First-principles data

PbO (P63/m) / DFT-HSE06 / calculated E_g: 2.98 eV [observed: PbO (phase not stated): band gap 1.9 eV (298 K)]
BaSO₄ (barium sulfate) (I4₁/amd, no. 141) / DFT-r2SCAN / ΔH_f: -2.41 eV per atom [observed: BaSO4 (barite, Pnma): formation enthalpy -1473 kJ/mol, or -2.544 eV/atom (298 K)]
WTe₂ (tungsten ditelluride) (R3̄m, no. 166) / r2SCAN+rVV10 / ΔH_f: -0.08 eV per atom [observed: WTe2 (Pmn21): formation enthalpy -0.131 eV/atom (single crystal, 298.15 K, fluorine combustion calorimetry)]
Ba4Bi3 (I-43d) / r2SCAN+rVV10 / magnetization M: 0.00 μB per atom
Sc₂CoSi₂ (C2/m, no. 12) / DFT-r2SCAN (remark: the magnetic order is undecided) / maximum local magnetic moment: 0.65 μB / magnetisation μ_0M: 0.02 T / Fermi-level spin polarization magnitude: 29 % / magnetic energy difference ΔE = E_other − E_FM (lowest-energy other order): 1 meV per magnetic atom
Tl₂Hg₃Se₄ (Pbcn, no. 60) / r2SCAN+rVV10 / magnetization M: 0.00 μB per atom
Zr₂CuSb₃ (P4̄m2, no. 115), compare: mixture / PBEsol against the same mixture / PBEsol decomposition energy ΔE_decomp (compound minus competing-phase mixture): 65 meV atom⁻¹
SrMn₃CuAs₃ (Pmm2, no. 25) / DFT-r2SCAN / ΔH_f: -0.62 eV per atom
LiLuZnAs₂ (P3m1, no. 156) / DFT-r2SCAN / calculated E_g: 0.72 eV
V₂Mo₃SiB₂ (C2, no. 5) / DFT-r2SCAN / average volume per atom: 11.9 A^3/atom
LiNi₃B₂ (P6₂22, no. 180) / DFT-r2SCAN / rigidity modulus: 84 GPa / Young's modulus E: 220 GPa
Ti2CdB2 (P-6m2) / DFT-r2SCAN / rigidity modulus: 48 GPa / Young's modulus E: 130 GPa
Ruddlesden–Popper La₄Co₃O₁₀ (I4/mmm, no. 139) / DFT-r2SCAN (remark: the magnetic order is undecided) / maximum local magnetic moment: 2.03 μB / magnetisation μ_0M: 0.00 T / Fermi-level spin polarization magnitude: 0.0 % / magnetic energy difference ΔE = E_other − E_FM (lowest-energy other order): -2 meV per magnetic atom
WFeSi (Cmcm) / DFT-r2SCAN / spontaneous volume magnetostriction ω_s relative to the non-magnetic state: 1.86 % / degree of lattice deformation between the magnetic and nonmagnetic structures: 1.11 %
LiTiCl4 (I-4m2) / r2SCAN+rVV10 / magnetization M: 0.00 μB per atom
Sr4NiTaO8 (Imma) / r2SCAN+U / average volume per atom: 13.8 A^3/atom